Cl in place of one Si atom 0.6 Å below the Si-terminated C54-TiSi2(111) surface, axes a < b < c, Cl relaxes off the site
functional: BEEF-vdW on rescaled rev-vdW-DF2 geometries
remark: the same calculation in rev-vdW-DF2 missed its lab check on pure metals; the clean surface is partly reconstructed
energy to replace one silicon atom with chlorine, referred to gaseous HCl less half a molecule of H2 and to solid silicon: -0.59 eV
ΔE_seg (this site minus the equivalent site at 4.4 Å depth): -2.98 eV

OC(O)C(O)O_ad → 2 CO2_ad on Cu(111)
functional: harmonic transition-state theory on rev-vdW-DF2
remark: this method missed its lab check on barriers
log10 k_f(200 °C) in s⁻¹: 6.9
log10 k_f(300 °C) in s⁻¹: 8.3
log10 k_f(400 °C) in s⁻¹: 9.2
common logarithm of the rate constant of the back reaction in s⁻¹ per site, at 300 °C and unit coverages: -3.9

RuAl [Pm-3m], Cr on Al's site at the top of the slip by [001] on (110)
functional: r2SCAN meta-GGA
remark: not checked against measurements; the reference site may not be converged; the guest's magnetic state differs between sites; this method probably overstates the magnetism; the straight path's top, though a path that relaxes sideways is lower
ΔE_seg (site adjacent to the fault plane, nearest position, negative = segregation favored): 0.490 eV
E_seg at the most stable site near the fault, negative for binding: 0.018 eV

F-transfer step from adsorbed SiH2F to the Rh(211) surface, SiH2F* → SiH2* + F*
functional: harmonic transition-state theory on optB88-vdW//rev-vdW-DF2
remark: the same calculation in rev-vdW-DF2 missed its lab check on barriers; only an estimate, as no saddle converged
common logarithm of the rate constant of the back reaction in s⁻¹ per site, at 300 °C and unit coverages: 6.9

theta-aluminum(III) oxide, substitutional magnesium on the aluminum site (Mg(Al)), in its lowest form at each charge
functional: r2SCAN meta-GGA
remark: not checked against measurements
minimum principal component of the elastic dipole tensor, charge state -1, Fermi level at the valence band maximum (positive for expansion): 5.8 eV
second-largest principal value of the elastic dipole tensor P_ij at q = -1 with the Fermi level at the valence band edge (positive sign for expansion): 6.1 eV
largest eigenvalue of the defect force-dipole tensor at charge -1, with the Fermi level at the valence band edge (positive when the defect expands the lattice): 8.3 eV

H-covered Si(001)-2×1, with one Ge atom just under the site, reaction SiH2(g) + H* → SiH3* (insertion in a surface bond) at a surface Si atom, 2.36 nm² cell
functional: RPBE//r²SCAN+rVV10
remark: not checked against measurements; a structure isn't fully relaxed
ΔE_rxn from the separated reactants to the product: -2.48 eV

β-Si3N4(0001) with 6.0 NH2 and 6.0 NH per nm², etch step (*N)2(*NH)Si(OH) + H2O(g) → (*N)2Si(OH)2···*NH2 (H2O adding across the Si-N back bond (to *NH), with a neighbouring group of the surface as the proton's relay), 1.50 nm² cell
functional: rev-vdW-DF2//r²SCAN+rVV10
remark: not checked against measurements
reactant adsorption energy (negative if bound): -0.53 eV
reaction energy ΔE_r (product relative to isolated reactants): 0.99 eV

decomposition of the SiO adsorbate to O and Si adatoms on silicon-terminated tetragonal MoSi2(112)
functional: RPBE//rev-vdW-DF2
apparent activation energy relative to the gas-phase reactant: -1.02 eV

elemental silicon, tin–nitrogen defect pair (Sn(Si)–N(Si)), charge 0, spin 1/2, about C3v symmetry, nucleus: Si with 4 Si at 2.34 to 2.36 Å, 3.94 Å from the atom with the most spin, mean of 3 alike
functional: PBEsol on HSE06 geometries
remark: the isotropic part lacks core polarization
isotropic part of the ²⁹Si hyperfine tensor: -15.5 MHz
anisotropic part b of the silicon-29 hyperfine interaction (where A∥ = a + 2b): -1.99 MHz

a-Ta2O5 (4.7 OH/nm²), reaction C5H13O2Si* + H* → C3H8 + C2H6O2Si* at a full inhibitor layer of trimethoxy(propyl)silane (bound by Si(nPr)(OMe)3 + H* → SiC5H13O2* + CH4O; 1.6 per nm²), 1.27 nm² cell
functional: transition-state theory on r²SCAN+rVV10
remark: this method missed its lab check on layers' densities and losses; one patch of a glass that a learned potential made; the slab has a lower form; with estimated vibrations
base-10 logarithm of the forward frequency factor in s⁻¹ at 250 °C: 13.2
log10 of the forward rate constant in s⁻¹ at 250 °C: -3.7

monoclinic gallium sesquioxide, substitutional sulfur on the oxygen site (S(O)), on the 4i site with 3 Ga neighbours at a mean 1.91 Å
functional: G₀W₀@r²SCAN + r²SCAN relaxation energies
remark: the host's gap may be too narrow; not converged with the cell's size; not checked against measurements
(+2/0) transition level above the valence band: 1.66 eV

H-transfer step from adsorbed CCHCCHO to the Ru(10-15) surface, CCHCCHO* → CCHCCO* + H*
functional: harmonic transition-state theory on r²SCAN+rVV10//rev-vdW-DF2
remark: the same calculation in rev-vdW-DF2 missed its lab check on barriers
log10 k_f(200 °C) in s⁻¹: 3.4
log10 k_f(300 °C) in s⁻¹: 5.0
log10 k_f(400 °C) in s⁻¹: 6.2
common logarithm of the rate constant of the back reaction in s⁻¹ per site, at 300 °C and unit coverages: 4.3

gas-phase ion-pair formation e⁻ + ZnMe(dmp) → Zn(dmp)⁺ + CH3⁻ + e⁻, dmp: 3-dimethylaminopropyl
functional: PBE0-D3(BJ)//ωB97X-D3(BJ)
remark: not checked against measurements
0 K thermochemical threshold energy: 8.80 eV

alpha-quartz silicon(IV) oxide, carbon–boron defect pair (C(Si)–B(Si)), charge 0, spin 1/2, about C1 symmetry, nucleus: O with 2 Si at 1.60 to 1.62 Å, 2.55 Å from the atom with the most spin
functional: r²SCAN on HSE06 geometries
¹⁷O nuclear quadrupole coupling e²Qq/h: -4.94 MHz
spin density integrated over the atom's Voronoi cell: 0.033 electrons

polar orthorhombic (Pca21) Hf0.5Zr0.5O2 with Al on 6.25% of the cation sites, Si on 3.12% of the cation sites and compensating vacancies on 1.56% of the O sites, stress-free, one quasi-random Zr15Hf14Al2SiO63 cell, uniform polarization reversal with the polar and spacer layers swapping roles
functional: HSE06 on r²SCAN+rVV10 geometries
remark: the polar phase is strongly distorted
computed band gap E_g (at the transition state): 5.17 eV

amorphous InGaZnO4 of low density (5.53 g/cm³), Ga atom (bonded to 4 O; 2.48 Å from the defect) at an O vacancy (charge +2; the missing O was bonded to 3 In and 1 Ga; nearest metals In at 1.7 Å, Ga at 2.5 Å, In at 2.5 Å, In at 2.6 Å and Zn at 3.0 Å)
functional: LAK on r²SCAN geometries
remark: such values missed their lab check; a learned potential made the glass; includes a lasting rearrangement of the glass
⁷¹Ga quadrupole coupling constant (C_Q): 19.7 MHz